Calculated properties

With DFT-PBEsol, we obtain for the (010) surface of PdNiGeSi (Pmc21) (17.8 Å film) a density of states N(E) averaged over approximately E_F ± 0.2 eV of 0.403 states/eV per atom.
Calculations on Al5SbPAs3 (#8) with DFT (r2SCAN) (remark: doubtful: it includes the strain energy of another functional's geometry) yield an enthalpy of mixing ΔH_mix from the Cm end members Al5P2As3 and Al5Sb2As3 of 11.34 meV/atom.
Calculations on CoBr2Cl (#63) with PET-OMat-S (machine-learned potential) (remark: doubtful: it includes the strain energy of another functional's geometry) yield an enthalpy of mixing ΔH_mix from the P63/mcm end members CoCl3 and CoBr3 of -3.136 meV/atom.
Calculations on gold at the iridium position (Au(Ir)) in TaIrSi (#62) (sublattice concentration 1/8) with DFT-PBEsol yield a ΔE_sub of 2.05 eV.
Calculations on a neutral Se vacancy in a sheet of GeSe (36-atom cell) with DFT (LDA) yield a VBM depth below vacuum of 4.34 eV.
Calculations on the neutral hydrogen interstitial (H(i)) in β-molybdenum diboride (Mo-rich case, periodic cell with 24 atoms) with SevenNet-l3i5 (machine-learned potential) yield a defect formation energy of 1.39 eV.
Calculations on AlB2-type zirconium diboride(11-20) surface (6.3 Å thick film) with DFT (LDA) yield an electron work function of 4.27 eV. In the lab, ZrB2 (P6/mmm) shows a work function of 3.7 eV (probably effective work function, type uncertain, thermionic emission).
With WC, we obtain for a neutral vacant fluorine site (Va(F)) (next to 2 Mn and 1 Ni) in MnNiF4 (#65) (24-site supercell) a total spin magnetic moment of the cell of 13 Bohr magnetons and a maximum spin magnetic moment on a single atom of 4.545 Bohr magnetons.
With PBEsol+SOC, we obtain for a neutral vacant titanium site (Va(Ti)) (site 3 of 4) in ZrTi7N4 (#38) (24 atoms per supercell, pure elements as reference) (remark: doubtful: it includes the strain energy of another functional's geometry) a defect formation energy of 4.15 eV.
With DFT-PBEsol, we obtain for chalcopyrite ZnSiAs2 (I-42d) a unit-cell parameter a of 5.595 Å and a unit-cell parameter c of 10.93 Å. In experiments on ZnSiAs2 (I-42d), a = 5.61, c = 10.88 Å (chalcopyrite, 298 K).
With PBE+D3(BJ), we obtain for a neutral W vacancy in WMoS4 (R3m) (24-atom cell, from the pure elements) a defect formation energy of 6.41 eV.
With RPBE+D3, we obtain for the (0001) surface of hexagonal La2O3 (P-3m1) (18.6 Å film) a VBM depth below vacuum of 5.38 eV.
With DFT-PBEsol, we obtain for zircon-type lutetium orthovanadate(110) surface (#141) (4.9 Å thick film) a surface energy σ of 0.84 J/m^2.
With DFT-PBE, we obtain for a (100) film of IrCo2Ni (about 10 Å thick ({100} on the underlying tetragonal axes), with Al for the outermost Co) a net magnetic moment μ of 0.76 Bohr magnetons per atom.
With revPBE, we obtain for a neutral Ta-on-Nb antisite in TaNb2Ru9 (P4/mmm) (24-atom cell) a density of states N(E) averaged over approximately E_F ± 0.4 eV of 1.137 states/eV per atom.
Calculations on a neutral Ti vacancy in ZrTiN (Pmn21) (24-atom cell) with r²SCAN+rVV10 yield a density of states N(E) averaged over approximately E_F ± 0.4 eV of 0.571 states/eV per atom.